DFT results

Compound, Functional, Remark, Y-Si distance (new bond in the first product) [Å], Y-Si Mayer bond order (new bond in the first product), Hirshfeld charge on the Y in the first product [e]
gas-phase silyl group transfer between YCl3 and Si2Cl6 producing Y(SiCl3)Cl2 and SiCl4, ωB97X-D3(BJ), a species has a lower isomer; an atom bridges the metal and another atom in the product, 2.80, 0.58, 0.68